Calculated properties

r2SCAN run on Sn2GeAs2 (R-3m) finished: degree of current spin polarization (negative when minority-spin dominated) = 0.00 %, minimum plasma frequency over all directions = 4.85 eV, max. eigenvalue of the ωp tensor = 5.86 eV, ρ0λ = 18.7 10⁻¹⁶ Ω m², resistivity times electron mean free path along the axis where the product is smallest = 15.2 10⁻¹⁶ Ω m², ρλ figure of merit along the least favorable axis = 21.1 10⁻¹⁶ Ω m²
r2SCAN+rVV10 run on In4Ga (I4/m) finished: degree of current spin polarization (negative when minority-spin dominated) = 0.00 %, Fermi velocity (RMS average) = 15.11 10⁵ m/s, minimum plasma frequency over all directions = 9.74 eV, ρ0λ = 8.0 10⁻¹⁶ Ω m², resistivity times electron mean free path along the axis where the product is smallest = 8.0 10⁻¹⁶ Ω m², ρλ figure of merit along the least favorable axis = 8.1 10⁻¹⁶ Ω m²
PBEsol run on HgScHo (Pnma) finished: degree of current spin polarization (negative when minority-spin dominated) = 0.00 %
r2SCAN run on GaNi2Sc7 (Pmmn) finished: degree of current spin polarization (negative when minority-spin dominated) = 0.00 %, minimum plasma frequency over all directions = 0.39 eV, max. eigenvalue of the ωp tensor = 1.29 eV, ρ0λ = 56.4 10⁻¹⁶ Ω m², resistivity times electron mean free path along the axis where the product is smallest = 32.5 10⁻¹⁶ Ω m², ρλ figure of merit along the least favorable axis = 267.8 10⁻¹⁶ Ω m²
r2SCAN run on SnAu2Sb (P4/mmm) finished: degree of current spin polarization (negative when minority-spin dominated) = 0.00 %, minimum plasma frequency over all directions = 9.12 eV, max. eigenvalue of the ωp tensor = 9.52 eV, ρ0λ = 7.8 10⁻¹⁶ Ω m², resistivity times electron mean free path along the axis where the product is smallest = 7.5 10⁻¹⁶ Ω m², ρλ figure of merit along the least favorable axis = 8.3 10⁻¹⁶ Ω m²
PBEsol run on TcPaGe (Pnma) finished: degree of current spin polarization (negative when minority-spin dominated) = 0.00 %
r2SCAN run on CdAu5Si (Cm) finished: degree of current spin polarization (negative when minority-spin dominated) = 0.00 %, minimum plasma frequency over all directions = 5.11 eV, max. eigenvalue of the ωp tensor = 6.23 eV, ρ0λ = 15.8 10⁻¹⁶ Ω m², resistivity times electron mean free path along the axis where the product is smallest = 13.4 10⁻¹⁶ Ω m², ρλ figure of merit along the least favorable axis = 18.9 10⁻¹⁶ Ω m²
r2SCAN run on LiGa4GeO8 (F-43m) finished: degree of current spin polarization (negative when minority-spin dominated) = 0.00 %, minimum plasma frequency over all directions = 2.45 eV, max. eigenvalue of the ωp tensor = 2.45 eV, ρ0λ = 38.8 10⁻¹⁶ Ω m², resistivity times electron mean free path along the axis where the product is smallest = 38.8 10⁻¹⁶ Ω m², ρλ figure of merit along the least favorable axis = 38.8 10⁻¹⁶ Ω m²
r2SCAN run on ReSi2 (I4/mmm) finished: degree of current spin polarization (negative when minority-spin dominated) = 0.00 %, minimum plasma frequency over all directions = 5.37 eV, max. eigenvalue of the ωp tensor = 8.18 eV, ρ0λ = 9.0 10⁻¹⁶ Ω m², resistivity times electron mean free path along the axis where the product is smallest = 6.1 10⁻¹⁶ Ω m², ρλ figure of merit along the least favorable axis = 11.7 10⁻¹⁶ Ω m²
r2SCAN run on Cu2LiGe (Fm-3m) finished: degree of current spin polarization (negative when minority-spin dominated) = 0.00 %, minimum plasma frequency over all directions = 7.78 eV, max. eigenvalue of the ωp tensor = 7.78 eV, ρ0λ = 9.3 10⁻¹⁶ Ω m², resistivity times electron mean free path along the axis where the product is smallest = 9.3 10⁻¹⁶ Ω m², ρλ figure of merit along the least favorable axis = 9.3 10⁻¹⁶ Ω m²
r2SCAN run on Ta2Ca3Si (P4/nmm) finished: degree of current spin polarization (negative when minority-spin dominated) = 0.00 %, minimum plasma frequency over all directions = 1.61 eV, max. eigenvalue of the ωp tensor = 3.10 eV, ρ0λ = 25.3 10⁻¹⁶ Ω m², resistivity times electron mean free path along the axis where the product is smallest = 19.9 10⁻¹⁶ Ω m², ρλ figure of merit along the least favorable axis = 55.1 10⁻¹⁶ Ω m²
r2SCAN+rVV10 run on YTe (P63/mmc) finished: degree of current spin polarization (negative when minority-spin dominated) = 0.00 %, Fermi velocity (RMS average) = 4.62 10⁵ m/s, minimum plasma frequency over all directions = 3.15 eV, ρ0λ = 19.7 10⁻¹⁶ Ω m², resistivity times electron mean free path along the axis where the product is smallest = 13.8 10⁻¹⁶ Ω m², ρλ figure of merit along the least favorable axis = 25.3 10⁻¹⁶ Ω m²